Simulation summary

compound & system & theory & remark & EB of occupied level 18 (numbered from the HOMO, degenerate levels grouped) [eV] & EB of occupied level 19 (numbered from the HOMO, degenerate levels grouped) [eV] & EB of occupied level 20 (numbered from the HOMO, degenerate levels grouped) [eV] & EB of occupied level 21 (numbered from the HOMO, degenerate levels grouped) [eV] & EB of occupied level 22 (numbered from the HOMO, degenerate levels grouped) [eV] \\
\hline
gaseous PhNMe2 & name: N,N-dimethylaniline & G0W0@ωB97X-D3(BJ)//ωB97X-D3(BJ) & not checked against measurements & 21.2 & 23.2 & 23.5 & 25.9 & 29.0 \\